According to r²SCAN, Co$_6$Mo$_2$P$_3$ (Pmmn, No. 59) has a net magnetization of 0.62 μB/atom.
At the r²SCAN level, PdCoSc$_2$ (P4/mmm, No. 123) shows a net magnetization of 0.00 μB/atom.
At the r²SCAN level, Ni3Pt2Cu2 (C2/m) shows a net magnetization of 0.37 μB/atom.
According to r²SCAN, Cr$_2$WB$_4$ (Immm, No. 71) has a net magnetization of 0.00 μB/atom.
According to r2SCAN+rVV10, Rb3PaPu2Te6 (C2/m) has a net magnetization of 1.00 μB/atom.
At the r2SCAN+U level, CsNiPdF6 (C2) shows a net magnetization of 0.33 μB/atom.
At the r2SCAN+U level, CrLuBa$_2$O$_6$ (Fm$\bar{3}$m, No. 225) shows a net magnetization of 0.10 μB/atom.
According to r²SCAN, CrYAs$_3$ (Pmc2$_1$, No. 26) has a net magnetization of 0.00 μB/atom.